Formula; Symmetry; Functional; Result
monoclinic cerium orthoniobate; C2/c; HSE; sizes of the largest moments within atomic spheres (Ce) 0.95 μB
monoclinic MgAg2Au2; C2/m; r²SCAN; "electrons per atom (filled shells, Ag 4d) 9.9; band centre from the Fermi level (filled shells, Ag 4d) -4.92 eV; electrons per atom (filled shells, Au 5d) 9.8; band centre from the Fermi level (filled shells, Au 5d) -4.61 eV"
orthorhombic TiCoSn; Pnma; r²SCAN; sizes of spin moments (with spin-orbit coupling, Co) 1.36 μB
triclinic C18H24CuN12O10V2; P-1; r²SCAN+rVV10; "mean Bader charge (Cu) 1.20 e; mean Bader charge (V) 2.18 e; mean Bader charge (C) 0.62 e; mean Bader charge (O) -0.64 e; mean Bader charge (N) -1.33 e; mean Bader charge (H) 0.23 e"